compound	system	method	remark	result
amorphous TaN with one added Y atom	geometry-optimized from the largest cavities, site average	PBEsol on r2SCAN geometries	the same calculation in r2SCAN missed its lab check; a learned potential made the glass; an estimate, as the glass settled further at some sites; single hops understate the barrier to diffusion	solution energy at the easiest hop's saddle against bulk Y 1.40 eV
an extra K atom in amorphous Ru70Ta30	relaxed from the largest voids, mean over sites	PBEsol on r2SCAN geometries	not checked against measurements; a learned potential made the glass; other atoms move most in some hops	solution energy at the easiest hop's saddle against bulk K 7.03 eV
amorphous Ni60Nb40 with one added La atom	geometry-optimized from the largest cavities, site average	RPBE on r2SCAN geometries	not checked against measurements; a learned potential made the glass; other atoms move most in some hops	solution energy at the easiest hop's saddle against bulk La 3.39 eV
amorphous Ni60Nb40 with one added Li atom	geometry-optimized from the largest cavities, site average	PBEsol on r2SCAN geometries	not checked against measurements; a learned potential made the glass; some hops don't start from their lowest state	solution energy at the easiest hop's saddle against bulk Li 1.97 eV
an extra K atom in amorphous W2C	relaxed from the largest voids, mean over sites	r²SCAN	this method missed its lab check; a learned potential made the glass; an estimate, as the glass settled further at some sites; other atoms move most in some hops; single hops understate the barrier to diffusion	solution energy at the easiest hop's saddle against bulk K 8.80 eV
amorphous Ta2N with one added Na atom	geometry-optimized from the largest cavities, site average	RPBE on r2SCAN geometries	the same calculation in r2SCAN missed its lab check; a learned potential made the glass; the glass settled further at some sites; a lower path may be missing; an estimate, as the glass settled further at some sites; single hops understate the barrier to diffusion	solution energy at the easiest hop's saddle against bulk Na 4.12 eV
amorphous W2N with one added Ru atom	geometry-optimized from the largest cavities, site average	RPBE on r2SCAN geometries	the same calculation in r2SCAN missed its lab check; a learned potential made the glass; a lower path may be missing; an estimate, as the glass settled further at some sites; single hops understate the barrier to diffusion	solution energy at the easiest hop's saddle against bulk Ru 2.10 eV
amorphous Ru50Ti50 with one added Au atom	geometry-optimized from the largest cavities, site average	r²SCAN	not checked against measurements; a learned potential made the glass; other atoms move most in some hops	solution energy at the easiest hop's saddle against bulk Au 1.25 eV